InPOTeSe2 [P1, triclinic] by DFT-HSE06 (remark: without LO-TO splitting) -> highest zone-center phonon 1018 cm-1
AlCl3 [R-3], at 3 GPa by CHGNet 0.3.0+D3(BJ) (machine-learned potential) (remark: without LO-TO splitting) -> highest zone-center phonon 358 cm-1
CsCl-type ruthenium aluminide, [111] axis strained uniaxially by -4.5% by DFT-r2SCAN (remark: without LO-TO splitting) -> highest zone-center phonon 396 cm-1
AgInCl4 [I-4], on the lattice of NaInCl4 by DFT-HSE06 (remark: doubtful: it relaxed to a cell whose proportions differ from the given one's by over 8%; without LO-TO splitting) -> highest zone-center phonon 319 cm-1
Au2Ag2SnSb [I4mm] by DFT-PBEsol (remark: without LO-TO splitting) -> highest zone-center phonon 145 cm-1
Pt8B3C [P422], on the lattice of Fe8B3C by DFT-r2SCAN (remark: without LO-TO splitting) -> highest zone-center phonon 709 cm-1
InSbS3 [Cmc21, orthorhombic], [010] axis strained uniaxially by +1.2% by PET-OMat-S+D3(BJ) (machine-learned potential) (remark: without LO-TO splitting) -> highest zone-center phonon 315 cm-1
A15 vanadium-gallium by DFT-HSE06 (remark: without LO-TO splitting) -> highest zone-center phonon 267 cm-1
YScAlN3 [P3m1, trigonal], [1-100] axis strained uniaxially by +1.6% by DFT-PBEsol (remark: without LO-TO splitting) -> highest zone-center phonon 656 cm-1
LuGa3Al2 [P-3m1] by MACE-MPA-0 (machine-learned potential) (remark: without LO-TO splitting) -> highest zone-center phonon 229 cm-1
Zr4CuGaC2 [P-6m2, hexagonal] by SevenNet-0 (machine-learned potential) (remark: without LO-TO splitting) -> highest zone-center phonon 494 cm-1
AgAuSn8 [C222, orthorhombic], +2% isotropic strain within the (100) plane by PET-OMat-S (machine-learned potential) (remark: without LO-TO splitting) -> highest zone-center phonon 127 cm-1
MnAgF6 [R-3, rhombohedral] by DFT-PBEsol (remark: without LO-TO splitting) -> highest zone-center phonon 578 cm-1
ScGe2InSeS4 [Cm] by DFT-r2SCAN (remark: without LO-TO splitting) -> highest zone-center phonon 298 cm-1
Nb2Co [I4/mcm, tetragonal], +1.5% isotropic strain within the (110) plane by DFT-r2SCAN (remark: without LO-TO splitting) -> highest zone-center phonon 295 cm-1
BaPbSO6 [P312], on the lattice of RaPbSO6 by DFT-PBEsol (remark: without LO-TO splitting) -> highest zone-center phonon 670 cm-1